Formula; Symmetry; Functional; Result
wurtzite-kesterite ZnCu2SiS4; -; r2SCAN meta-GGA; "3d orbital population per Cu atom (occupied states) 9.8; occupied Cu 3d band center relative to the valence band maximum -1.62 eV; 3d orbital population per Zn atom (occupied states) 10; occupied Zn 3d band center relative to the valence band maximum -7.32 eV; 3p orbital population per Si atom (occupied states) 2.2; 3p orbital population per S atom (occupied states) 4.9"
Na2Si2Se5; Cmcm, #63; r2SCAN+rVV10; me* 0.81 m₀